First-principles data

Crystal, Symmetry, System, Method, G [GPa], E-modulus [GPa]
Mo2Ir3B4, #65, no spin, r²SCAN, 121, 322
Ti5Mo2C3N4, R-3m, -, r²SCAN, 208, 511
SrPd, #63, -, r²SCAN, 21, 54
Ti2TcSn, #225, -, r²SCAN, 19, 55
spinel Lu2MgS4, -, -, PBE, 26.3, 69
TaPd2, #71, -, r²SCAN, 78, 210
GdMgBC2, C2/m, -, r²SCAN, 49, 127
He2NiO2, #166, -, r2SCAN+rVV10, 18, 45
Heusler Ni2HfAl, #225, -, r²SCAN, 50, 137
Mg2Cu3Zn, R-3m, -, PBE, 37.6, 99
SiBCP, #160, -, PBE, 159, 371
TiBeC, #129, -, PBE, 184, 432
Pd2AuZn, P4/mmm, -, r²SCAN, 46, 127
LiCaAu2P2, #164, -, r²SCAN, 21, 56
AlRhSe3, #33, -, r²SCAN, 61, 152
LiAlO2 (lithium aluminate), #12, -, r²SCAN, 133, 320